First-principles data

compound; case; theory; remark; result
Fe at the coincidence-site interface joining Mo(001) to TiN(001); areal solute density 1/0.79 nm⁻², commensurate 8:9 surface cells, θ = 45°, ε(TiN) = -0.7%, -0.7%; RPBE; "not checked against measurements; an idealized interface, with no sites tried inside the TiN"; segregation energy from a substitutional site in bulk Mo (negative if bound) (most stable site) -1.65 eV
Mo (bcc) grain boundary (Σ3, twist, (110) plane) with Mn solute; solute swapped for a Mo atom 1.2 Å from the plane of the boundary, one per 0.84 nm² of boundary area; DFT-r2SCAN; this method missed its lab check; segregation energy from a substitutional site in bulk Mo (negative if bound) -0.06 eV
Sn solute at the CSL-matched Mo(110)‖Ti(0001) interface; 1 solute per 1.05 nm², 15:14 surface unit cell match, twist angle 0.4°, Ti strain 1.4% and -0.6%; DFT-r2SCAN; "not checked against measurements; an idealized interface, with no sites tried inside the Ti; the partner has distorted; a lower, rearranged form isn't counted"; segregation energy from a substitutional site in bulk Mo (negative if bound) (most stable site) -0.64 eV
Cu at the Mo/TaN coincidence phase boundary, (110) plane of Mo against the N-terminated (0001) plane of WC-type TaN; areal solute density 1/1.05 nm⁻², commensurate 15:14 surface cells, θ = 0.4°, ε(TaN) = 1.4%, -0.7%; DFT-r2SCAN; "not checked against measurements; an idealized interface, with no sites tried inside the TaN"; segregation energy from a substitutional site in bulk Mo (negative if bound) (most stable site) -0.44 eV
S at the coincidence interface of Mo(110) with two sheets of graphene; substituting on the most open Mo site, one solute atom per 1.12 nm², matched at 16:22 surface cells, rotated by 6.2°, graphene strained by -0.1% and -2.6%; r²SCAN+rVV10; "not checked against measurements; an idealized interface, with no sites tried inside the graphene"; segregation energy from a substitutional site in bulk Mo (negative if bound) -2.74 eV
Zr at the coincidence interface of Mo(110) with Si-terminated 3C-SiC(111); one solute atom per 0.84 nm², matched at 6:5 surface cells, rotated by 19.5°, SiC strained by 2.3% and 0.2%; DFT-r2SCAN; "not checked against measurements; an idealized interface, with no sites tried inside the SiC"; segregation energy from a substitutional site in bulk Mo (negative if bound) (most stable site) -0.99 eV
Cl at the Mo/β-Si3N4 coincidence phase boundary, (110) plane of Mo against (0001) plane of β-Si3N4; solute in place of Mo, 0.6 Å away from the interface plane, areal density one solute per 1.05 nm², 15:2 cell matching, rotation angle 19.5°, Si3N4 in-plane strains of 3.6% and 1.5%; DFT-r2SCAN; "not checked against measurements; an idealized interface, with no sites tried inside the Si3N4; a lower structure may exist; a lower, rearranged form isn't counted; the solute relaxes over 1 Å off that site"; segregation energy from a substitutional site in bulk Mo (negative if bound) -2.39 eV